At the DFT (r2SCAN) level, the (001) surface of AgIn4 (I4/m) (4.9 Å film) shows a surface energy of 0.43 J/m2.
At the TPSS level, the Ga2Al3As2Sb3 (11-20) surface (R3m, rhombohedral) (8.4 Å film) (remark: doubtful: it includes the strain energy of another functional's geometry) shows a surface energy of 0.48 J/m2.
According to HSE12s, the (001) surface of CoCu8 (I4/mmm) (3.6 Å film) (remark: doubtful: it includes the strain energy of another functional's geometry) has a surface energy of 1.31 J/m2.
According to EAM (force field), the Ta2MoCo (110) surface (P4/mmm, tetragonal) (4.5 Å film) has a surface energy of 2.08 J/m2.